| Formula | Space group | Theory | Resistivity at 300 K [μΩ cm] |
|---|---|---|---|
| SrCuSb (strontium copper antimonide) | P6̄m2 | PBEsol | 48.2 |